First-principles data

## BaYCuSe3 in Cmcm, for T = 600 K
r²SCAN+rVV10 results
median vg of heat-carrying phonons along the direction of lowest κ: 1.8 km/s
median phonon scattering time for heat-carrying modes in the direction of poorest heat conduction: 7.7 ps

## Al4(P2S6)3 in C2, for T = 300 K
r²SCAN+rVV10 results
κ-weighted median phonon group velocity for transport along the most conductive direction: 3.7 km/s
τ_median of heat carriers along the axis of largest κ: 17 ps

## Na3Co(CO3)2Cl in Fd-3
r²SCAN+U results
remark: without LO-TO splitting
highest phonon wavenumber at q = 0 (without LO–TO splitting): 1541 cm^-1

## Cu2InGaS4 in I-4
r2SCAN meta-GGA results
average static dielectric constant: 10.6
average polar optical phonon (POP) energy: 37 meV
average phonon energy ⟨ħω⟩: 25 meV